{"formula": "Ga5In2N4As3", "sg": "Cm, #8", "xc": "HSE06", "volume [Å³ per atom]": 16.7}
{"formula": "cesium sodium arsenide CsNa2As", "sg": "Fm-3m, #225", "xc": "PBEsol", "lowest Γ-point phonon frequency excluding acoustic modes (imaginary reported as negative) [cm⁻¹]": 61.65, "birefringence Δn (ne − no)": 0.000}
{"formula": "BeMg3S2Se2", "sg": "R3m, #160", "xc": "evGW0@r2SCAN", "calculated Eg (direct) [eV]": 4.443}
{"formula": "magnesium potassium gallium sulfide Mg2KGaS4", "sg": "I-42m, #121", "xc": "HSE06", "volume [Å³ per atom]": 23.5}
{"formula": "InGaN2", "sg": "P3m1", "xc": "r2SCANh", "volume [Å³ per atom]": 13.4}
{"formula": "intermetallic Sc3Pt2Al", "sg": "Immm, #71", "case": "-1% biaxial strain parallel to (001)", "xc": "HSE06", "DOS within ~0.2 eV of EF [states/eV per atom]": 0.465, "strain energy Es [meV/atom]": 2.078, "mean in-plane stress (negative in compression) [GPa]": -1.801}
{"formula": "calcium magnesium antimonide CaMg2Sb2", "sg": "P-3m1, #164", "case": "at 8 GPa", "xc": "PBEsol", "change in cell volume [%]": -13.17}
{"formula": "TiNb2Si2", "sg": "P4/mbm", "xc": "PET-OMat-S (machine-learned potential)", "volume [Å³ per atom]": 15.8}
{"formula": "D1a Cu4Ti", "xc": "AM05", "volume [Å³ per atom]": 12.2}
{"formula": "Li2ScBiTe4", "sg": "P2/m", "xc": "PBEsol", "calculated Eg (direct) [eV]": 1.233}
{"formula": "V2TaCN2", "sg": "Cm, #8", "xc": "HSE06", "calculated Eg [eV]": 0.00}
{"formula": "Ba4PI4Br", "sg": "C2/m, #12", "case": "-0.8% biaxial strain parallel to (100)", "xc": "PBEsol", "strain energy Es [meV/atom]": 0.737, "mean in-plane stress (negative in compression) [GPa]": -0.344}
{"formula": "intermetallic Mg3Y2Hf", "sg": "P4/mmm, #123", "xc": "PBEsol", "DOS within ~0.2 eV of EF [states/eV per atom]": 1.086, "isotropic shear modulus μ (Hill approximation) [GPa]": 23.76, "VRH Young's modulus [GPa]": 61.76, "single-crystal elastic constant C11 [GPa]": 64.15, "single-crystal elastic constant C12 [GPa]": 45.26, "single-crystal elastic constant C13 [GPa]": 47.11}
{"formula": "strontium tin nitride SrSnN2", "sg": "I-42d, #122", "xc": "r2SCAN", "ΔHf [eV/atom]": -0.49}
{"formula": "Nb2TaMo", "sg": "Pmmm", "case": "on the lattice of Nb2WMo", "xc": "r2SCAN", "⟨dNN⟩ [Å]": 2.785, "mean distance between the tantalum site and the 8 closest atoms [Å]": 2.790}
{"formula": "LaHCl2", "sg": "P63/mmc", "xc": "optB88-vdW", "lowest Γ-point phonon frequency excluding acoustic modes (imaginary reported as negative) [cm⁻¹]": 28.71}